Computed values

amorphous ZrO<sub>2</sub>/amorphous Al<sub>2</sub>O<sub>3</sub> heterostructure, Zr atom (bonded to 6 O at 2.01 to 2.15 Å; 2.2 Å from the defect's centre; 4.7 Å into the amorphous ZrO2 from the other interface) at an O vacancy (charge +2; 5.5 Å into the amorphous ZrO2 from the interface) in a stack by HSE06 ΔSCF (remark: atoms' shifts narrowly missed their lab check; one small model of the interface; includes a wider rearrangement of the stack) -> Zr 3d core-level shift relative to the same atom in the defect-free structure 0.18 eV
sapphire (Al<sub>2</sub>O<sub>3</sub>), lanthanum–zirconium defect pair (LaAl–ZrAl), charge +1, atom: Zr with 6 O at 2.01 to 2.09 Å, part of the defect by r2SCAN ΔSCF (remark: such values missed their lab check, which had only other elements) -> Zr 3d core-level binding energy shift relative to substitutional Zr on the Al site in charge state +1 -0.33 eV, initial-state term of ΔE<sub>B</sub>(Zr 3d) (reference: Zr on the Al site, defect charge +1) -0.35 eV, final-state screening term in ΔE<sub>B</sub>(Zr 3d) relative to Zr_Al(q = +1) 0.02 eV
interface model of orthorhombic Hf<sub>0.5</sub>Zr<sub>0.5</sub>O<sub>2</sub>(100) on a-SiO<sub>2</sub>, Zr atom (bonded to 1 H at 1.90 Å and 6 O at 2.16 to 2.30 Å; bonded to the added H; 1.3 Å into the orthorhombic Hf0.5Zr0.5O2 from the interface) at an O vacancy with added 2 H (charge -2; 0.1 Å into the amorphous SiO2 from the interface) in a stack by HSE06 ΔSCF (remark: atoms' shifts narrowly missed their lab check; one small model of the interface; the alloy is an ordered stand-in) -> Zr 3d core-level shift relative to the same atom in the defect-free structure -2.41 eV
amorphous ZrO<sub>2</sub>/amorphous SiO<sub>2</sub> heterostructure, Zr atom (bonded to 7 O at 1.97 to 2.55 Å; 2.8 Å from the defect's centre; 2.9 Å into the amorphous ZrO2 from the interface) at interstitial H (charge +1; 4.6 Å into the amorphous ZrO2 from the interface) in a stack by r2SCAN ΔSCF on HSE06 geometries (remark: atoms' shifts narrowly missed their lab check; one small model of the interface) -> ΔE<sub>B</sub>(Zr 3d) referenced to the average line position inside the a-ZrO<sub>2</sub> layer without the defect 0.15 eV